Simulation summary

We ran PBEsol on copper aluminium ditelluride (CuAlTe2) in P3m1 (at 2 GPa) and found that its change in volume is -3.307 %. We ran PBE on Ge3Si3N8 in P-6 (at 10 GPa) and found that its change in volume is -4.542 %. When MoO2Se in P4/mmm (at 5 GPa) is calculated with PBE, the change in volume is -3.470 %. When In3PSb2 in I4/mmm (at 1 GPa) is calculated with r2SCAN, the change in volume is -1.636 %.